formula	space group	case	theory	remark	E_f [eV]
Sc₈RuCu₂	P1̄, #2	Scᵢ⁰, 33-atom cell, chemical potentials of the pure elements	hybrid DFT (HSE06)	doubtful: it includes the strain energy of another functional's geometry	3.44
Sc₈SnSb₅	I4̄, #82	Nᵢ⁰, 28-atom cell, chemical potentials of the pure elements	optPBE-vdW	doubtful: it includes the strain energy of another functional's geometry	-0.61
C15 ZrFe2	Fd-3m	neutral Zr-on-Fe antisite, 24-atom cell, Fe-rich	DFT (r2SCAN)	-	2.07
IrPt₂S₆	C2/m, #12	Vac_S⁰ (next to 3 Pt), 27-atom cell, chemical potentials of the pure elements	r2SCAN+D3(BJ)	-	1.90
LiTiNO	Pmmn, #59	Li_Ti⁰, 32-atom cell, chemical potentials of the pure elements	hybrid DFT (HSE06)	doubtful: it includes the strain energy of another functional's geometry	9.19
Ca2FeSbO6	P21/c	neutral He interstitial, 40-atom cell, from the pure elements	SOGGA	not the ground state; doubtful: it includes the strain energy of another functional's geometry	1.62
Sc₂S₃	R3̄, #148	Vac_Sc⁰ (site 1 of 3), in the sulfur-rich limit, using a cell of 30 atoms	AM05	doubtful: it includes the strain energy of another functional's geometry	3.51
Au₈In	C2/m, #12	Cᵢ⁰, in the indium-rich limit, using a cell of 27 atoms	hybrid DFT (HSE06)	doubtful: it includes the strain energy of another functional's geometry	5.03
V5W11	P4/mmm	neutral W vacancy (site 3 of 4), 32-atom cell, W-rich	DFT (PBEsol)	-	4.37
GaB₄P₅	R3m, #160	Liᵢ⁰, 30-atom cell, chemical potentials of the pure elements	DFT (LDA)	doubtful: it includes the strain energy of another functional's geometry	0.95
Ta₇Nb₉	Pm3̄m, #221	Vac_Ta⁰ (site 1 of 3), in the niobium-rich limit, using a cell of 32 atoms	rev-vdW-DF2	doubtful: it includes the strain energy of another functional's geometry	2.52
Ag3Al5	P2/m	neutral Al vacancy (next to 3 Ag and 9 Al), 32-atom cell, Ag-rich	DFT (PBEsol)	-	0.83